* hexagonal Nb3B4Se in P-6m2, No. 187: DFT (r2SCAN) volumetric mass density 7.40 g cm⁻³, signed distance to the hull of all other phases (positive above) 127 meV/atom, E_coh 6.55 eV/atom, total DOS at the Fermi energy 0.39 per eV per atom
* AgHgInS3 in C2221, bands: hse06, direction: fastest, kelvin: 300, field: 100, length: 50: ensemble Monte Carlo (on r2SCAN's valleys corrected by HSE06) maximum electron drift velocity 1.90 10⁷ cm/s, applied field needed to bring electrons to 90% of their highest drift velocity 25 kV/cm, field strength at which the electron drift velocity v_d peaks 34 kV/cm, electron velocity roll-off from the peak field E_p to 2E_p 31 %, average electron velocity over the first 50 nm at 100 kV/cm 3.29 10⁷ cm/s, longitudinal electron mobility (∥ E, Monte Carlo) 830 cm2/V·s